Calculations on BaAsP₂ (space group P1̄) with GW (G0W0@r2SCAN) yield a calculated Eg^dir of 1.561 eV.
With B1WC, we obtain for Ga₄B₂N₄AsP (space group Cm) a calculated band-gap energy of 1.98 eV.
Calculations on Ga₄SnSb₂Te (space group Fmm2) (Fmm2 order) with r2SCAN yield a relative energy vs. I4̄2m ordering of 15.33 meV atom⁻¹.
Calculations on SnGe₄Se₅ (space group C2/m) (-0.5% uniaxial strain along [100]) with GAM yield a calculated band-gap energy of 0.30 eV.
With r2SCAN, we obtain for FeCo3Si2 (space group C2/m) (C2/m order with 41% unlike pairs) a calculated band-gap energy of 0.00 eV.
With rev-vdW-DF2, we obtain for PdNb₂S₆ (space group C2/m) (-2% uniaxial strain along [010]) a N(E) within ~0.2 eV of EF of 0.164 states/eV per atom.
Calculations on SrMg₃PbN₄ (space group P1̄) (P1 order with 27% unlike pairs) with evGW@r2SCAN (remark: doubtful: a label or description may not fit the structure that was computed) yield a calculated band-gap energy of 1.50 eV.
Calculations on Ga4Se3S2 (space group C2/m) with r2SCAN yield a ρ of 5.274 g/cc, a mean nearest-neighbor separation of 2.509 Å, an a-axis length of 12.52 Å, a unit cell dimension b of 3.690 Å, a c-axis length of 9.169 Å and a lattice parameter β (conventional cell) of 120.4 °.